Calculated properties

Q: What does DFT-PBEsol give for the neutral V(S) defect in Hf6NS in P-31c, #163 (32-atom cell, from the pure elements)?
A: The ΔEf is 3.37 eV.

Task: estimate the WC result for the neutral V(Pt) defect (next to 1 S and 5 Te) in a sheet of ordered PtS0.5Te1.5 (36-atom cell, from the pure elements) (remark: doubtful: it includes the strain energy of another functional's geometry).
Answer: ΔEf 2.51 eV

Task: estimate the DFT-HSE06 result for the neutral H(i) defect in GaIrBaO6 in P312, #149 (27-atom cell, from the pure elements) (remark: doubtful: it includes the strain energy of another functional's geometry).
Answer: ΔEf -1.67 eV

Q: What does MACE-MPA-0 (machine-learned potential) give for a neutral Sc-on-Cu antisite (site 1 of 2) in Y5ScCu4 in P4/mmm (40-atom cell, from the pure elements)?
A: The ΔEf is 1.47 eV.

Task: estimate the r2SCAN+rVV10 result for a neutral Mn vacancy in K4MnCl6 in Im-3m (44-atom cell, from the pure elements).
Answer: ΔEf 4.81 eV

Task: estimate the DFT-r2SCAN result for the neutral V(C) defect (next to 3 Si and 1 W) in TiWSi3C5 in P3m1, #156 (40-atom cell, from the pure elements).
Answer: ΔEf 1.81 eV

Task: estimate the DFT-HSE06 result for the neutral V(Fr) defect in Cu3FrS2 in P-3m1, #164 (36-atom cell, from the pure elements) (remark: doubtful: the run may have ended in a false, metastable or unconverged electronic or spin state).
Answer: ΔEf 3.76 eV

Q: What does DFT-r2SCAN give for the neutral As(Al) defect (site 4 of 6) in Al6As5Sb in P3m1, #156 (48-atom cell, from the pure elements)?
A: The ΔEf is 2.58 eV.

Q: What does DFT-PBEsol give for the neutral Si(B) defect in T2-Ta5B2Si (32-atom cell, from the pure elements)?
A: The ΔEf is 0.51 eV.

Q: What does vdW-DF give for the neutral P(i) defect in ordered In0.875Ga0.125P0.5As0.5 in R3m, #160 (48-atom cell, from the pure elements) (remark: doubtful: it includes the strain energy of another functional's geometry)?
A: The ΔEf is 3.33 eV.

Task: estimate the DFT-PBEsol result for the neutral V(Gd) defect (8-fold site) in BiGd3O7 in Cmcm, #63 (44-atom cell, from the pure elements).
Answer: ΔEf 12.49 eV

Q: What does rev-vdW-DF2 give for the neutral V(Mo) defect (site 4 of 4) in ordered MoS1.25Se0.75 in P3m1, #156 (36-atom cell, from the pure elements)?
A: The ΔEf is 5.49 eV.

Q: What does rVV10 give for the neutral v(I) defect in VMg2I6 in P-31m, #162 (27-atom cell, from the pure elements)?
A: The ΔEf is 3.58 eV.

Task: estimate the r2SCAN+D3(BJ) result for the neutral H(i) defect in TiBaF5 in C2/c, #15 (42-atom cell, from the pure elements).
Answer: ΔEf 0.98 eV

Q: What does DFT-PBEsol give for a neutral W-on-V antisite (site 2 of 6) in V14WMo in Cmmm (32-atom cell, from the pure elements)?
A: The ΔEf is -0.09 eV.

Q: What does DFT-r2SCAN give for the neutral V(Ba) defect in ScBaB2O6 in R-3, #148 (40-atom cell, from the pure elements)?
A: The ΔEf is 11.37 eV.

Q: What does SevenNet-0 (machine-learned potential) give for the neutral V(N) defect in Zn4P6N12Se in I-43m, #217 (46-atom cell, from the pure elements)?
A: The ΔEf is 3.13 eV.

Task: estimate the DFT-r2SCAN result for a neutral O interstitial in TbRuGa3 in Pm-3m (30-atom cell, from the pure elements) (remark: doubtful: it includes the strain energy of another functional's geometry).
Answer: ΔEf -2.54 eV

Q: What does DFT-HSE06 give for the neutral V(Ni) defect (8-fold site) in Ga6Ni4Ba in P-6m2, #187 (33-atom cell, from the pure elements) (remark: doubtful: it includes the strain energy of another functional's geometry)?
A: The ΔEf is 1.17 eV.

Q: What does DFT-PBEsol give for the neutral V(N) defect (next to 2 Hf and 4 Ti) in Ti2ZrHf3N6 in P4/mmm, #123 (48-atom cell, from the pure elements)?
A: The ΔEf is 2.89 eV.

Q: What does DFT-PBEsol give for the neutral Ga(Si) defect in Ga3BaSi in I4mm, #107 (45-atom cell, from the pure elements)?
A: The ΔEf is -0.33 eV.

Task: estimate the DFT-r2SCAN result for the neutral V(Br) defect (11-fold site) in BaBr2 (barium dibromide) in P31m, #157 (27-atom cell, Br-rich).
Answer: ΔEf 4.40 eV

Task: estimate the DFT-r2SCAN result for the neutral Y(Zr) defect in Mo4ZrY in F-43m, #216 (24-atom cell, from the pure elements).
Answer: ΔEf 0.83 eV

Q: What does DFT (LDA) give for the neutral Pb(i) defect in CdPb4S5 in Immm, #71 (30-atom cell, from the pure elements) (remark: doubtful: it includes the strain energy of another functional's geometry)?
A: The ΔEf is 1.14 eV.

Q: What does DFT-HSE06 give for the neutral O(i) defect in Ag2Pt5Mg in C2/m, #12 (32-atom cell, from the pure elements) (remark: doubtful: it includes the strain energy of another functional's geometry)?
A: The ΔEf is 1.46 eV.

Task: estimate the N12 result for a neutral Cu interstitial in NaAgV2O4F4 in P2/c (48-atom cell, from the pure elements) (remark: doubtful: it includes the strain energy of another functional's geometry).
Answer: ΔEf 1.36 eV

Q: What does DFT-HSE06 give for the neutral V(Cu) defect in CuIrSc2 in Fm-3m, #225 (32-atom cell, from the pure elements) (remark: doubtful: it includes the strain energy of another functional's geometry)?
A: The ΔEf is 0.57 eV.

Q: What does DFT-r2SCAN give for the neutral V(Si) defect (site 4 of 5) in GeSi11 in P31m, #157 (36-atom cell, Ge-rich)?
A: The ΔEf is 3.86 eV.

Task: estimate the MACE-MPA-0 (machine-learned potential) result for the neutral V(Ba) defect (site 4 of 4) in AlAu3Ba4 in Pmm2, #25 (32-atom cell, from the pure elements).
Answer: ΔEf 1.57 eV

Q: What does DFT-r2SCAN give for the neutral Se(Nb) defect in NbNa3S2Se2 in Fmm2, #42 (32-atom cell, from the pure elements)?
A: The ΔEf is 4.68 eV.

Q: What does DFT-PBEsol give for the neutral La(Au) defect (12-fold site) in Zn3Au9La in P-1, #2 (26-atom cell, from the pure elements)?
A: The ΔEf is -0.08 eV.

Q: What does MACE-MPA-0 (machine-learned potential) give for the neutral V(W) defect in Fe9W2Hf in R-3m, #166 (36-atom cell, from the pure elements)?
A: The ΔEf is 3.07 eV.